First-principles data

Q: What does DFT (r2SCAN) give for ordered Si-for-N substitution (1 per 8 N sites) in N1 Ti1 in Fm-3m (neutral Ti8N7Si cell of symmetry Fm-3m, in tension along [100], other stresses relaxed)?
A: The volume change (at 1% tensile strain) is 0.6 %, the volume change (at 2.5% tensile strain) is 1.6 %, the volume change (at 5% tensile strain) is 3.3 %, the volume change (at 7.5% tensile strain) is 4.9 %, the volume change (at 10% tensile strain) is 6.6 % and the volume change (at 12.5% tensile strain) is 8.4 %.